Task: estimate the LAK result for MnPdCuGe2 (I-4m2).
Answer: density of electronic states g(E) within roughly 0.2 eV on either side of the Fermi level 0.307 states/eV per atom, spin polarisation near the Fermi level 6.15 % and largest local spin magnetic moment μ_spin 4.152 μB

Q: What does PBEsol give for CaPtCuGe2 (I-4m2)?
A: The C33 is 161.7 GPa, the C44 is 27.00 GPa, the intraband plasma frequency ω_p (isotropic average) is 5.528 eV, the basal-plane Drude plasma energy ħω_p is 5.253 eV, the intraband plasma frequency ω_p (E ∥ c) is 6.042 eV and the direction-averaged ρλ is 11.58 10⁻¹⁶ Ω m².

Task: estimate the CAM-B3LYP result for SrSn3Se4 (Cmmm).
Answer: cell volume per atom 29.2 Å³/atom

Q: What does rVV10 give for AuZn2AlTe4 (I-42m)?
A: The formation enthalpy is -0.33 eV atom⁻¹.

Q: What does rVV10 give for Zr2Nb2SnGe (Cmcm) (remark: doubtful: it includes the strain energy of another functional's geometry)?
A: The formation enthalpy is -0.42 eV atom⁻¹.

Q: What does r2SCAN+rVV10 give for SrPbO2 (Pmc2_1)?
A: The density is 7.785 g/cm3, the ⟨d_NN⟩ is 2.378 Å, the lattice parameter a is 5.039 Å, the unit-cell parameter b is 5.348 Å, the unit cell dimension c is 5.174 Å and the avg. distance from Pb to its 4 NNs is 2.384 Å.

Task: estimate the r2SCAN result for LaNiAs (P63/mmc) (remark: without LO-TO splitting).
Answer: highest optical phonon frequency at Γ 225 cm-1

Q: What does r2SCAN give for ScZrPd4Ga2 (P-6m2)?
A: The lattice parameter a is 4.281 Å, the unit cell dimension c is 8.575 Å, the density is 8.558 g/cm3 and the ⟨d_NN⟩ is 2.642 Å.